DFT results

r2SCAN run on ScRh2Al (Fm-3m, no. 225) finished: λ at the reflectance dip = 500 nm, R_min at the reflectivity dip = 28 %
r2SCAN+rVV10 run on ZnNiTe (R3m, no. 160) finished: λ at the reflectance dip = 410 nm, R_min at the reflectivity dip = 27 %
r2SCAN run on MgZr2 (Cmcm, no. 63) finished: λ at the reflectance dip = 550 nm, R_min at the reflectivity dip = 55 %
r2SCAN run on Ca3Al11 (Immm) finished: λ at the reflectance dip = 670 nm, R_min at the reflectivity dip = 61 %
r2SCAN run on V4NiGa (Cmmm) finished: λ at the reflectance dip = 540 nm, R_min at the reflectivity dip = 52 %
r2SCAN run on LuNiAl4 (Cmcm) finished: λ at the reflectance dip = 650 nm, R_min at the reflectivity dip = 58 %
r2SCAN run on Li4CuZnGa2 (P-4m2) finished: λ at the reflectance dip = 440 nm, R_min at the reflectivity dip = 6 %
r2SCAN run on MgRhIn5 (P4/mmm, no. 123) finished: λ at the reflectance dip = 400 nm, R_min at the reflectivity dip = 63 %
r2SCAN run on PtZn5 (P-62m, no. 189) finished: λ at the reflectance dip = 580 nm, R_min at the reflectivity dip = 51 %
r2SCAN run on BaAu6Sb2 (P4/mmm, no. 123) finished: λ at the reflectance dip = 670 nm, R_min at the reflectivity dip = 51 %
r2SCAN run on YPtGa5 (P4/mmm, no. 123) finished: λ at the reflectance dip = 400 nm, R_min at the reflectivity dip = 55 %
r2SCAN run on Ba3Ni2Ga9 (Immm, no. 71) finished: λ at the reflectance dip = 400 nm, R_min at the reflectivity dip = 48 %
r2SCAN run on Rb2Mg5Pb3 (I4/mmm) finished: λ at the reflectance dip = 460 nm, R_min at the reflectivity dip = 55 %
r2SCAN run on Zr4RhPd3 (Pm, no. 6) finished: λ at the reflectance dip = 450 nm, R_min at the reflectivity dip = 43 %
r2SCAN run on PdCuZnAl (P4mm, no. 99) finished: λ at the reflectance dip = 470 nm, R_min at the reflectivity dip = 37 %
r2SCAN run on Cu3Se8 (R-3) finished: λ at the reflectance dip = 610 nm, R_min at the reflectivity dip = 21 %
r2SCAN run on Ag5BiSe6 (C2/m, no. 12) finished: λ at the reflectance dip = 560 nm, R_min at the reflectivity dip = 30 %
r2SCAN run on Ti3PdC2 (P63/mmc, no. 194) finished: λ at the reflectance dip = 460 nm, R_min at the reflectivity dip = 43 %
r2SCAN run on YAu5 (Cm, no. 8) finished: λ at the reflectance dip = 620 nm, R_min at the reflectivity dip = 52 %
r2SCAN run on CoSn2 (I4/mcm, no. 140) finished: λ at the reflectance dip = 540 nm, R_min at the reflectivity dip = 50 %
r2SCAN run on Sc4PdCu2Ag (R-3m, no. 166) finished: λ at the reflectance dip = 480 nm, R_min at the reflectivity dip = 26 %
r2SCAN run on ScPtSi (P-62m, no. 189) finished: λ at the reflectance dip = 390 nm, R_min at the reflectivity dip = 37 %
r2SCAN run on Ti4NbCo3 (Pmmm) finished: λ at the reflectance dip = 470 nm, R_min at the reflectivity dip = 56 %
r2SCAN run on LaPtAg (Pnma, no. 62) finished: λ at the reflectance dip = 500 nm, R_min at the reflectivity dip = 38 %